Calculated properties

Task: estimate the LAK result for AlTaTiC [P-6m2, #187] (remark: doubtful: it includes the strain energy of another functional's geometry).
Answer: formation energy per atom -0.7 eV/atom

Task: estimate the DFT (PBEsol) result for MnTi2S2Se2 [C2/m].
Answer: volume 17 A^3/atom